C5H9DyN2O8 (C2221) / r²SCAN+rVV10 / average partial charge on nitrogen by Bader partitioning: -1.34 e / average partial charge on hydrogen by Bader partitioning: 0.28 e / average partial charge on dysprosium by Bader partitioning: 2.34 e / average partial charge on carbon by Bader partitioning: 1.64 e / average partial charge on oxygen by Bader partitioning: -1.29 e
Hf$_{4}$Ir$_{3}$Pd (Pm) / r²SCAN / 5d orbital population per Hf atom (occupied states): 2.9 / hafnium 5d band centre (filled states only, Fermi level at zero): -2.98 eV / 5d orbital population per Ir atom (occupied states): 8.0 / iridium 5d band centre (filled states only, Fermi level at zero): -3.22 eV / 4d orbital population per Pd atom (occupied states): 9.2 / palladium 4d band centre (filled states only, Fermi level at zero): -4.07 eV
HgP2 (P21/c) / r²SCAN / shear modulus μ: 30.5 GPa / E-modulus: 78.4 GPa / Poisson's ratio: 0.29 / D$_{calc}$: 6.26 g/cm3 / incompressibility K: 60.4 GPa / universal elastic anisotropy index: 0.80
Rb$_{3}$Na$_{3}$MgBr$_{8}$ (R-3m) / r²SCAN+rVV10 / ab-plane hole mass: 3.6 m_e / m$_{h}$* (∥ c): 7.9 m_e
MnCuAu$_{2}$ (I4/mmm) / r²SCAN / mean Bader basin volume V$_{Bader}$ of Mn: 10.8 Å³ / mean Bader basin volume V$_{Bader}$ of Cu: 11.8 Å³ / mean Bader basin volume V$_{Bader}$ of Au: 19.7 Å³
Ba2Ti3Ta4O18 (P21/c) / r²SCAN shifted to the HSE06 gap / refractive index n at 589 nm for polarisation normal to (100): 2.16 / n (E ∥ c, λ = 589 nm): 2.19 / refractive index along the b axis at 589 nm: 2.22
W$_{5}$Ge$_{3}$ (I4/mcm) / r²SCAN / perceptual lightness L*: 77 / a* coordinate in CIELAB color space: 2 / b*: -2 / metric chroma C*$_{ab}$: 3
TiV5W6 (Immm) / r²SCAN / absorptive part of the interband relative permittivity at 0.5 eV: 55 / absorptive part of the interband relative permittivity at 0.75 eV: 24 / absorptive part of the interband relative permittivity at 1 eV: 22 / absorptive part of the interband relative permittivity at 1.25 eV: 20 / absorptive part of the interband relative permittivity at 1.5 eV: 21 / absorptive part of the interband relative permittivity at 2 eV: 24